{"formula": "corundum V2O3", "case": "under biaxial strain of +1% in the (11-20) plane", "xc": "PBEsol+DMFT", "largest lasting moment of a d shell in the paramagnet [μB]": 1.113, "largest instantaneous moment of a d shell [μB]": 1.895, "mass enhancement of the quasiparticles": 3.145}
{"formula": "tetragonal ordered ZrHfSi0.25Ge0.75", "sg": "No. 107", "xc": "r²SCAN", "remark": "without LO-TO splitting", "highest zone-center phonon frequency [cm⁻¹]": 323}